Within PET-OMAD-S (machine-learned potential), cobalt diarsenide (CoAs$_2$) (space group Pnnm) (+2% [100] uniaxial strain) is found to have an energy relative to the unstrained cell of 2.946 meV/atom and a uniaxial stress, positive in tension of 3.180 GPa.
Within DFT (PBE), InGaPAs (space group R3m) (ε = +1.5% along [11-20], all other strain components zero) is found to have an energy relative to the unstrained cell of 1.800 meV/atom and a uniaxial stress, positive in tension of 1.595 GPa.
Sr$_2$Pb$_2$O$_3$S (space group Fmm2) (+1.6% biaxial (001) strain at constant perpendicular cell length) was studied in rev-vdW-DF2, where its energy relative to the unstrained cell equals 3.873 meV/atom and its mean in-plane stress, positive in tension equals 1.981 GPa.
Within MACE-MPA-0 (machine-learned potential), Al$_2$PAs (space group P3m1) (+1.2% shear, axes [1-100] and [0001]) is found to have an energy relative to the unstrained cell of 0.303 meV/atom and a shear stress of 0.365 GPa.